Calculated properties

SnSi$_{4}$C$_{5}$ (#160), -0.5% biaxial strain in the (0001) plane | GGA-PBE | electron effective mass 0.39 m0
lithium aluminum disulfide (#160), on the lattice of LiGaS2 | GGA-PBE | electron effective mass 0.27 m0
magnesium indium gallium oxide Mg$_{2}$InGa$_{3}$O$_{8}$ (#166), +1.6% biaxial strain in the (0001) plane, other dimensions held | r²SCAN | electron effective mass 0.29 m0
scandium gallium aluminum oxide Sc$_{2}$GaAlO$_{6}$ (#187), -1.2% biaxial strain in the (0001) plane | GGA-PBEsol | electron effective mass 0.56 m0
Ga3AlP3Sb (Pmm2) | rSCAN (remark: doubtful) | electron effective mass 0.19 m0
Li2NbTaO6 (R3) | GGA-PBE (remark: doubtful) | electron effective mass 3.07 m0
A-type lanthanum oxide | TPSS (remark: doubtful) | electron effective mass 1.31 m0
trigonal selenium (#154), -2.25% uniaxial strain along [11-20] | GLLB-SC | electron effective mass 0.22 m0